formula	system	functional	remark	bilayer energy minus that of the AcBbA BcCaB stacking order [meV per unit cell]	perpendicular distance between facing atomic planes of neighbouring layers [Å]
bilayer of α-In2Se3 (fourfold side down) on α-In2Se3 (fourfold side up) in AcBbA AbBcA stacking	biaxial strain ε = +1%, site order: bottom to top, uppercase = anion	LDA	not checked against measurements; a layer's own planes slip at some shifts, so it may keep its form only by symmetry	90.90	3.759